Simulation summary

With r2SCAN+U, we obtain for Mg2Ga2Ti2O9 (P-3c1) (no spin) a theoretical bandgap of 3.6 eV.
Calculations on the (10-11) surface of D019 WCo3 (P63/mmc) with r2SCAN yield an electron work function of 4.7 eV.
With r2SCAN, from the Fermi surface, we obtain for Fe2MnAl (I4/mmm) a mean intraband plasma frequency of 2.34 eV.
Calculations on Ag16Zn8TiSi7Se32 (I-4) with r2SCANh yield a theoretical bandgap of 2.1 eV.
With r2SCAN, we obtain for Ni(111) (non-spin-polarized) a γ_surf of 2.3 J/m2. When Ni (Fm-3m) is measured, the mean surface energy is 2.385 J/m² (high temperature, printed temperature unit doubtful).
Calculations on YNiBC (P4/nmm) with r2SCAN yield a G of 94 GPa and an E of 239 GPa.
Calculations on a Se interstitial defect in Al3O3N (R-3m) with r2SCAN (remark: with the framework broken) yield an E_b of one added Se atom of -8.74 eV.
With r2SCAN, we obtain for MgRu2O6(100) (P42/mnm) a γ_surf of 1.2 J/m2.
Calculations on Mg2ZnS3 (Cmc21) with r2SCAN+rVV10 yield a smallest splitting between the lowest and next conduction bands near the conduction band minimum of 0.97 eV, a lightest principal electron mass of 0.25 m0, a heaviest principal electron mass of 0.27 m0, a magnitude of the exchange splitting of the conduction band edge of 0.00 eV, a CB to CB+1 separation ΔE at the CBM k-point of 1.06 eV and a minimum splitting between the top two valence bands near the VBM of 0.00 eV.
Calculations on MgFeGaO4(110) (P4122) with r2SCAN+U (remark: may be polar) yield a γ_surf of 1.9 J/m2.
With r2SCAN+rVV10, we obtain for Ca11Cu4In9(021) (Cmmm) a γ_surf of 1.0 J/m2.
Calculations on NiAuSn2(01-11) (P-3m1) (non-spin-polarized) with LDA yield an electron work function of 4.8 eV.